Simulation summary

Compound & Case & Functional & Remark & Result \\
\hline
aqueous reaction Si(CH3)3-CH3 + H2O (Si–C cleavage, low-k organosilicate cluster model) & competing direct path, no adduct formed, not the lowest path found, 3 extra explicit waters, pure water & r2SCAN-D4/SMD//B3LYP-D4 & this method missed its lab check & Gibbs energy barrier at 25 °C (largest rise from the reactants or any minimum reached first) 219.0 kJ/mol \\
amorphous In-Ga-Zn oxide (In:Ga:Zn = 2:1:3) & O atom (bonded to 1 In, 1 Ga and 1 Zn; 3.29 Å from the defect) at an O vacancy (charge 0; the missing O was bonded to 2 In, 1 Ga and 1 Zn; nearest metals Ga at 1.7 Å, In at 2.1 Å, In at 2.4 Å, Zn at 2.7 Å and Zn at 2.9 Å) & DFT-r2SCAN & not checked against measurements; a learned potential made the glass; it may ionize in a larger cell; with the core hole its sign may differ & initial-state O 1s binding-energy shift (relative to its element's mean in the defect-free film) -0.32 eV; initial-state O 1s binding-energy shift (relative to the same atom without the defect) 0.00 eV \\